* BaZn2AlSi in Fmm2: DFT-HSE06 electronic DOS in a window of about ±0.4 eV centered on the Fermi energy 0.254 states/eV per atom, frequency of the highest optical mode at Γ in the computed cell 331.8 1/cm